Calculated properties

Within HSE06 (relaxed in HSE06) + transition-state theory with r2SCAN prefactors, H interstitial in amorphous In-Ti-O (In:Ti = 5:1) (avg. over sites) (remark: a learned potential made the glass; not checked against measurements; leaves out hops that are too fast for the theory, which lowers the mean) is found to have a log10 of the lowest-barrier hop's rate per second (charge +1, the proton moves to another O, at 100 °C) of 3.5, a log10 of the lowest-barrier hop's rate per second (charge +1, the proton moves to another O, at 250 °C) of 6.3 and a log10 of the lowest-barrier hop's rate per second (charge +1, the proton moves to another O, at 400 °C) of 7.9.

Within DD-PBE0 + transition-state theory with r2SCAN prefactors, V_OH defect (one H inside an O vacancy) in a-In-Si-Zn-O with In:Si:Zn = 3:1:2 (avg. over sites) (remark: a learned potential made the glass; not checked against measurements) is found to have a log10 of the lowest-barrier hop's rate per second (charge +1, from H on metal to a hydroxyl, at 100 °C) of -0.7, a log10 of the lowest-barrier hop's rate per second (charge +1, from H on metal to a hydroxyl, at 250 °C) of 3.3 and a log10 of the lowest-barrier hop's rate per second (charge +1, from H on metal to a hydroxyl, at 400 °C) of 5.6.

Within r2SCAN + transition-state theory, an interstitial N2 molecule in 2:1:3 amorphous In-Ga-Zn oxide (ratio In:Ga:Zn) (averaged over sites bordering voids) (remark: a learned potential made the glass; not checked against measurements; a lower hop is often missed; one hop doesn't show how mobile it is) is found to have a log10 of the lowest-barrier hop's rate per second (charge 0, N2 moves to another place, at 100 °C) of -10.5, a log10 of the lowest-barrier hop's rate per second (charge 0, N2 moves to another place, at 250 °C) of -3.9 and a log10 of the lowest-barrier hop's rate per second (charge 0, N2 moves to another place, at 400 °C) of -0.2.

an interstitial H2 molecule in amorphous Ga-Zn oxide (Ga:Zn = 2:1) (mean over sites beside voids) was studied in r2SCAN + transition-state theory (remark: a learned potential made the glass; not checked against measurements), where its log10 of the lowest-barrier hop's rate per second (charge 0, H2 moves to another place, at 100 °C) equals 1.7 and its log10 of the lowest-barrier hop's rate per second (charge 0, H2 moves to another place, at 250 °C) equals 4.6.

Within r2SCAN + transition-state theory, interstitial O2 in a-Ga2O3 (averaged over sites bordering voids) (remark: a learned potential made the glass; not checked against measurements; only 4 of 8 sites gave a value; it may sooner change its charge at most sites; a lower hop is often missed; one hop doesn't show how mobile it is) is found to have a log10 of the lowest-barrier hop's rate per second (charge 0, O2 moves to another place, at 100 °C) of -23.3, a log10 of the lowest-barrier hop's rate per second (charge 0, O2 moves to another place, at 250 °C) of -13.2 and a log10 of the lowest-barrier hop's rate per second (charge 0, O2 moves to another place, at 400 °C) of -7.6.

Within r2SCAN + transition-state theory, hydrogen interstitial defect in amorphous In-Ga-Zn oxide of metal composition In:Ga:Zn = 1:2:1 (avg. over sites) (remark: a learned potential made the glass; not checked against measurements; leaves out hops that are too fast for the theory, which lowers the mean) is found to have a log10 of the lowest-barrier hop's rate per second (charge +1, the proton moves to another O, at 400 °C) of 7.7.

Within r2SCAN + transition-state theory, H_O (one H on an O site) in amorphous SnO2 (avg. over sites) (remark: a learned potential made the glass; not checked against measurements; in r2SCAN it would probably ionise first at some sites; leaves out hops that are too fast for the theory, which lowers the mean) is found to have a log10 of the lowest-barrier hop's rate per second (charge +1, from H on metal to a hydroxyl, at 100 °C) of 1.8, a log10 of the lowest-barrier hop's rate per second (charge +1, from H on metal to a hydroxyl, at 250 °C) of 5.1 and a log10 of the lowest-barrier hop's rate per second (charge +1, from H on metal to a hydroxyl, at 400 °C) of 6.9.

Within HSE06 (relaxed in HSE06) + transition-state theory with r2SCAN prefactors, H interstitial in amorphous In-W-O (In:W = 14:1) (avg. over sites) (remark: a learned potential made the glass; not checked against measurements; in r2SCAN it would probably ionise first at most sites) is found to have a log10 of the lowest-barrier hop's rate per second (charge -1, H moves among the metals, at 100 °C) of 0.8, a log10 of the lowest-barrier hop's rate per second (charge -1, H moves among the metals, at 250 °C) of 4.3 and a log10 of the lowest-barrier hop's rate per second (charge -1, H moves among the metals, at 400 °C) of 6.3.

Within DD-PBE0 + transition-state theory with r2SCAN prefactors, hydrogen interstitial defect in amorphous In-Ga-Zn oxide of metal composition In:Ga:Zn = 3:2:1 (avg. over sites) (remark: a learned potential made the glass; not checked against measurements; in r2SCAN it would probably ionise first at some sites) is found to have a log10 of the lowest-barrier hop's rate per second (charge -1, H moves among the metals, at 100 °C) of 2.6.

V_O defect in amorphous In-Zn oxide, In/Zn = 1/3 (avg. over sites) was studied in DD-PBE0 + transition-state theory with r2SCAN prefactors (remark: a learned potential made the glass; not checked against measurements; only 14 of 28 sites gave a value; in r2SCAN it would probably ionise first at most sites; a larger cell would probably lower r2SCAN's barrier at most sites), where its log10 of the lowest-barrier hop's rate per second (charge 0, the vacancy moves, at 250 °C) equals -0.5.

F_O in amorphous In-Ga-Zn-O (In:Ga:Zn = 5:1:6) (avg. over sites) was studied in DD-PBE0 + transition-state theory with r2SCAN prefactors (remark: a learned potential made the glass; not checked against measurements; a lower hop is often missed; one hop doesn't show how mobile it is), where its log10 of the lowest-barrier hop's rate per second (charge +1, F moves to another place, at 100 °C) equals -10.9, its log10 of the lowest-barrier hop's rate per second (charge +1, F moves to another place, at 250 °C) equals -4.2 and its log10 of the lowest-barrier hop's rate per second (charge +1, F moves to another place, at 400 °C) equals -0.4.

Within HISS + transition-state theory with r2SCAN prefactors, interstitial F in amorphous Ga-Zn oxide (Ga:Zn = 5:1) (mean over sites) (remark: a learned potential made the glass; not checked against measurements; a lower hop is often missed; one hop doesn't show how mobile it is) is found to have a log10 of the lowest-barrier hop's rate per second (charge -1, F moves to another place, at 100 °C) of 1.0, a log10 of the lowest-barrier hop's rate per second (charge -1, F moves to another place, at 250 °C) of 4.4 and a log10 of the lowest-barrier hop's rate per second (charge -1, F moves to another place, at 400 °C) of 6.2.

H interstitial in amorphous Sn-Zn-O (Sn:Zn = 2:1) (avg. over sites) was studied in HSE06 (relaxed in HSE06) + transition-state theory with r2SCAN prefactors (remark: a learned potential made the glass; not checked against measurements; in r2SCAN it would probably ionise first at most sites; a larger cell would probably lower r2SCAN's barrier at some sites), where its log10 of the lowest-barrier hop's rate per second (charge -1, H moves among the metals, at 100 °C) equals 2.4, its log10 of the lowest-barrier hop's rate per second (charge -1, H moves among the metals, at 250 °C) equals 5.5 and its log10 of the lowest-barrier hop's rate per second (charge -1, H moves among the metals, at 400 °C) equals 7.2.

Within r2SCAN + transition-state theory, an interstitial N2 molecule in amorphous In-Zn oxide (In:Zn = 1:2) (mean over sites beside voids) (remark: a learned potential made the glass; not checked against measurements; a lower hop is often missed; one hop doesn't show how mobile it is) is found to have a log10 of the lowest-barrier hop's rate per second (charge 0, N2 moves to another place, at 100 °C) of -9.3, a log10 of the lowest-barrier hop's rate per second (charge 0, N2 moves to another place, at 250 °C) of -2.9 and a log10 of the lowest-barrier hop's rate per second (charge 0, N2 moves to another place, at 400 °C) of 0.7.

V_O defect in amorphous In-Al oxide, In/Al = 2/1 (avg. over sites) was studied in HISS + transition-state theory with r2SCAN prefactors (remark: a learned potential made the glass; not checked against measurements; leaves out hops that are too fast for the theory, which lowers the mean), where its log10 of the lowest-barrier hop's rate per second (charge +2, the vacancy moves, at 400 °C) equals 8.2.

F on O's site in amorphous InGaZnO4 (cooled at 270 K/ps) (mean over sites) was studied in HISS + transition-state theory with r2SCAN prefactors (remark: a learned potential made the glass; not checked against measurements; a lower hop is often missed; one hop doesn't show how mobile it is; leaves out hops that are too fast for the theory, which lowers the mean), where its log10 of the lowest-barrier hop's rate per second (charge +1, F moves to another place, at 100 °C) equals -6.9, its log10 of the lowest-barrier hop's rate per second (charge +1, F moves to another place, at 250 °C) equals -1.1 and its log10 of the lowest-barrier hop's rate per second (charge +1, F moves to another place, at 400 °C) equals 2.1.